Simulation summary

| crystal | symmetry | method | direct absorption onset at α = 1 μm⁻¹ [eV] | calculated blueshift of the absorption onset from the bandgap [eV] | direct absorption onset at α = 10 μm⁻¹ [eV] | direct contribution to the absorption coefficient at 589 nm [per μm] | ideal solar cell efficiency for a 0.5 μm thick absorber with direct absorption only [%] |
|---|---|---|---|---|---|---|---|
| rubidium magnesium zinc bromide (RbMgZnBr5) | C2/c, No. 15 | r²SCAN+rVV10 shifted to the HSE06 gap | 4.78 | 0.06 | 5.47 | 0.00 | 0.0 |
| C4H9O3ReS | P2_12_12_1, No. 19 | r²SCAN+rVV10 shifted to the HSE06 gap | 3.61 | 0.07 | 3.67 | 0.00 | 0.8 |
| Ba2 O6 Po1 Sr1 | R-3, No. 148 | r²SCAN shifted to the HSE06 gap | 3.87 | 0.40 | 4.24 | 0.00 | 0.2 |
| Be2Am2SiO7 | P-421m | r²SCAN shifted to the HSE06 gap | 3.29 | 0.04 | 3.35 | 0.00 | 2.2 |
| Sr3SbBO3 | P63/mmc | r²SCAN shifted to the HSE06 gap | 3.02 | 0.10 | 3.19 | 0.00 | 4.1 |
| Cs2 O2 S1 Ti1 | Cmcm, No. 63 | r²SCAN shifted to the HSE06 gap | 4.35 | 0.58 | 4.44 | 0.00 | 0.0 |
| AgInCr2O8·2H2O | P-1, No. 2 | r²SCAN shifted to the HSE06 gap | 2.89 | 0.12 | 3.06 | 0.00 | 5.7 |
| barium bismuth niobium oxide (Ba2BiNbO6) | R-3, No. 148 | r²SCAN shifted to the HSE06 gap | 3.20 | 0.05 | 3.79 | 0.00 | 2.7 |